Simulation summary

| crystal | symmetry | case | method | remark | result |
|---|---|---|---|---|---|
| OH-covered Cu₂O(100) (5.6 bridging OH per nm²), a model for native Cu oxide | - | reaction [C5H7O2]* + Ru(EtCp)2 → EtCp* + [C5H7O2]Ru(EtCp)* (Ru(EtCp)2 = bis(ethylcyclopentadienyl)ruthenium) at a full inhibitor layer of acetylacetone (enol) (bound by Hacac + OH* → C5H7O2* + H2O; 2.8 per nm²), supercell area 1.43 nm², p_gas = 10 Pa | transition-state theory on r2SCAN+rVV10 | not checked against measurements; from a constrained structure, not a true saddle; the constraint may raise the top; the product can fall back, so it assumes a further step that takes 1 s; with estimated vibrations | common logarithm of the net per-site reaction rate in s⁻¹ at 150 °C, competition from other reactions ignored -35.0; common logarithm of the net per-site reaction rate in s⁻¹ at 250 °C, competition from other reactions ignored -30.9; common logarithm of the net per-site reaction rate in s⁻¹ at 350 °C, competition from other reactions ignored -28.1 |
| IrSi(011) (Si termination, axes b < a < c) with an OH adlayer | - | supercell area of 1.57 nm² | rev-vdW-DF2 | - | work function of the adsorbate-covered surface at 5.7 per nm² 4.96 eV; Bader net charge per adsorbed species (mean) at 5.7/nm² -0.78 e |
| Cl2 Cu4 La5 O4 P4 | I4/mmm | after r2SCAN structural relaxation | DFT-r2SCAN | - | ρ₀λ product along a (constant mean free path approximation) 35.2 ×10⁻¹⁶ Ω m²; ρλ along the c axis at constant λ 8360 ×10⁻¹⁶ Ω m²; resistivity × mean free path (constant MFP, based on direction-averaged conductivity) 52.8 ×10⁻¹⁶ Ω m² |
| gaseous InEtCl⁻ | - | anion of: chloro(ethyl)indium | ωB97M-V//ωB97X-D3(BJ) | - | ground-state multiplicity 1 |
| reaction Ir(EtCp)(cod)* → Ir(cyclo[C(CHCH3)CHCHCHCH])(cod)* + H* on Ir(211) | - | cod: 1,5-cyclooctadiene | rev-vdW-DF2 | this method missed its lab check | activation energy (Ea) relative to the adsorbed reactant state 0.73 eV; transition-state level on the energy profile, with the gas-phase reactant as zero -3.62 eV |
| the gas-phase reaction WCl5 + Si(OH)(NH2)3 → W(OSi(NH2)3)Cl4 + HCl | - | second reactant: a molecular model of a silanol on nitride; surface modeled: silicon nitride | r2SCAN-D4//ωB97X-D3(BJ) | not checked against measurements; strong spin-orbit coupling is left out | activation enthalpy ΔH‡ at 298 K for the doublet pathway from isolated reactants -35.5 kJ/mol |
| quartz (SiO₂) | P3₂21 | complex formed by a fluorine atom occupying an oxygen lattice site and interstitial hydrogen (F_O–Hᵢ), charge 0, C1 symmetry, local vibrational mode: the 4th highest of 4, a bend or wag of H across its bond to Si, in a phonon gap | DFT-r2SCAN | its lab check passed, but had no case like this | harmonic frequency shift on substituting ³⁰Si for ²⁸Si at a neighboring site 1.44 Å from the defect H atom -2.6 cm^-1 |
| the reaction MoO2Cl2* → MoOCl2* + O* on Mo(110) precovered with 10.7 H per nm² | - | 1.12 nm² cell | harmonic transition-state theory on optB88-vdW//rev-vdW-DF2 | the same calculation in rev-vdW-DF2 missed its lab check on clean surfaces' barriers; the layer rearranges into a higher form than its reference, and a lower one may exist; may be too fast, as any rise to the separated fragments isn't counted | log10 of the reactive sticking coefficient at 300 °C, neglecting site blocking by the layer 0.0 |
| one Mg atom filling a single Si vacancy 0.6 Å beneath the Co/Si-terminated (100) facet of CoSi | - | - | r2SCAN+rVV10 on rescaled rev-vdW-DF2 geometries | the same calculation in rev-vdW-DF2 missed its lab check on pure metals; the slab may have a lower magnetic state; the clean slab may be magnetic | Mg-for-Si substitution energy vs. solid magnesium and silicon 1.11 eV |
| Al7 In1 N8 | Cm | iridium atom occupying an aluminum lattice site (Ir_Al), ordered compound, not a random alloy, Wyckoff site 4b, 4 × N at d_avg = 1.90 Å | DFT-HSE06 | - | nearest-neighbour distance dNN of Ir (neighbour: N), charge -1 2.11 Å; distance of the Ir atom from the lattice site, charge -1 0.16 Å; nearest-neighbour distance dNN of Ir (neighbour: N), charge -2 1.96 Å; distance of the Ir atom from the lattice site, charge -2 0.62 Å |
| clean TiN(100) vs. a-SiO₂ with 4.1 OH/nm² | - | initial uptake of bis(cyclopentadienyl)dihydridomolybdenum after the inhibitor aniline (100 Pa; a full layer wherever it stays), precursor pressure at the surface 10 Pa | transition-state theory on r2SCAN+rVV10 (no better than guessing on published processes) | this method missed its lab check on sticking probabilities; first steps on ideal surfaces, not a film's selectivity; one patch of a glass that a learned potential made; the slab has a lower form; this approach missed its lab check on selectivity; uptake on SiO2 may be too high; uptake on TiN(100) is rough | lg of the uptake rate on TiN(100) relative to that on SiO₂, at 350 °C -30.7 |
| interstitial O near the a-HfO₂/a-In₃GaZn₂O₈ interface | - | 0.9 Å into the amorphous HfO2 from interface 1, bonded to 2 Hf + 1 O at charge +1, bonded to 1 Hf + 1 In + 1 Zn at charge -2 | DFT-HSE06 | one site in one model; this method missed its lab check; includes rebonding | E − EV of amorphous In₃GaZn₂O₈ for the vertical +1 → 0 transition 2.72 eV; E_rel (q: +1 → 0, after the vertical transition) 1.61 eV; E − EV of amorphous In₃GaZn₂O₈ for the vertical 0 → +1 transition -0.34 eV; E_rel (q: 0 → +1, after the vertical transition) 1.45 eV; total mass-weighted displacement, +1/0 7.1 amu^½ Å |